Computed values

Crystal; Functional; Remark; Barrier to pass through the sheet from its physisorption well [eV]
single H2 molecule on an intact free-standing monolayer of trigonal-prismatic (1H) MoS2; rev-vdW-DF2 on r²SCAN+rVV10 geometries; "r2SCAN+rVV10 missed its lab check on the few such cases measured; assumes that the spin changes freely; the gas bonds to the opening on its way, and may stay there; the molecule splits and forms again on the way; partly strain, at r2SCAN+rVV10's lattice constant"; 4.41